Within PBEsol, InGa$_2$Al$_3$P$_6$ (No. 8) (remark: doubtful: it includes the strain energy of another functional's geometry) is found to have a ΔE$_{mix}$ vs. R3m GaAlP$_2$ and R3m InAlP$_2$ of -1.963 meV atom⁻¹.